Simulation summary

crystal, system, method, remark, reactive adsorption energy relative to the gas-phase molecule (negative = exothermic) [eV]
SiH2Cl2 adsorbed on bare Cu(110), "coverage 0.93 per nm², reacted: split into SiH2Cl (on Cu) and Cl (on Cu), 1 Si-Cl bond opened", vdW-DF2, the same calculation in r2SCAN+rVV10 missed its lab check; other products may be lower, -0.81
"CO2 adsorbed on GaN(0001), with OH on three in four of the top Ga atoms and H2O on the rest", "coverage 0.95 per nm², reacted: CHO3 (with OH from the surface, on Ga)", RPBE-D3//r²SCAN+rVV10, "not checked against measurements; the slab has an unscreened polarization field; the surface is metastable, as it has a lower form; other products may be lower", -0.02
"InMe3 adsorbed on fluorinated rutile GeO2(110), with 5.6 terminal F and 5.6 bridging F per nm²", "coverage 0.93 per nm², reacted: split into InC2H6 (on F) and CH3F (with F from the surface, unbound), 1 In-C bond opened", r²SCAN+rVV10, not checked against measurements; depends on the slab's thickness; other products may be lower, -1.55
SiH2I2 on the clean bixbyite In2O3(111) surface, "coverage 0.56 per nm², reacted: split into SiH2I (on O) and I (on In), 1 I-Si bond opened", ωB97M-V//r²SCAN+rVV10, not checked against measurements; other products may be lower, -3.95
H2O2/β-Si3N4(0001) (clean surface), "coverage 0.67 per nm², reacted: split into 2 × OH (on Si), 1 O-O bond opened", HSE06-D3//r²SCAN+rVV10, "not checked against measurements; the surface is metastable, as it has a lower form; other products may be lower", -6.31
"Zr(NMe2)4 adsorbed on hydroxylated monoclinic HfO2(001), with 7.6 bridging OH per nm²", "coverage 0.95 per nm², reacted: ZrC8H26N4 (with H2 from the surface, on O)", ωB97M-V//r²SCAN+rVV10, not checked against measurements; other products may be lower, -3.17
"CF2 adsorbed on AlN(0001), with OH on three in four of the top Al atoms and H2O on the rest", "coverage 1.00 per nm², reacted: CHF2 (with H from the surface, on O)", ωB97M-V//r²SCAN+rVV10, "not checked against measurements; the slab has an unscreened polarization field; the surface is metastable, as it has a lower form; other products may be lower", -2.92
"HBr on bare germanium(111), (2×2) with adatoms and rest atoms", "coverage 0.60 per nm², reacted: split into Br (on Ge) and H (on Ge), 1 Br-H bond opened", rev-vdW-DF2//r²SCAN+rVV10, the same calculation in r2SCAN+rVV10 missed its lab check; other products may be lower, -1.60